Calculations on a neutral iodine monovacancy (1-fold site) in triclinic MnI4 in P-1 (calculated in a cell of 30 atoms) with rVV10 yield a cell spin magnetic moment of 19 μ_B and a largest local spin magnetic moment μ_spin of 3.661 μ_B.